* 4H-carborundum, O interstitial defect (O_i), 4H polytype, charge -1, spin 1/2, about Cs symmetry, nucleus: C with 4 Si at 1.89 to 1.90 Å, 3.52 Å from the atom with the most spin, mean of 2 alike: HSE06 hybrid DFT (remark: this charge is never the stable one; probably depends on the cell's size) isotropic ¹³C hyperfine coupling constant 40.8 MHz, b(¹³C) (where A∥ = a + 2b) 0.13 MHz, Voronoi atomic spin population ρ 0.008 electrons, s-orbital spin population in the atom's PAW sphere 0.005 electrons
* cubic diamond (carbon), substitutional Mg (MgC), charge +1, spin 3/2, about Td symmetry, nucleus: C with 3 C at 1.49 Å and 1 Mg at 1.87 Å, with the most spin, mean of 4 alike: r2SCAN on HSE06 geometries (remark: in a test radical the isotropic part was over 25% off the all-electron value) isotropic ¹³C hyperfine coupling constant 26.9 MHz, b(¹³C) (where A∥ = a + 2b) 18.4 MHz
* quartz (silicon(IV) oxide) [P3_221], C–H defect pair (C_Si–H_i), charge 0, spin 1/2, about C1 symmetry, nucleus: C with 3 O at 1.33 to 1.38 Å, part of the defect and with the most spin: r2SCAN on HSE06 geometries (remark: this charge is never the stable one; in a test radical the isotropic part was over 25% off the all-electron value) isotropic ¹³C hyperfine coupling constant 529 MHz, b(¹³C) (where A∥ = a + 2b) 73.2 MHz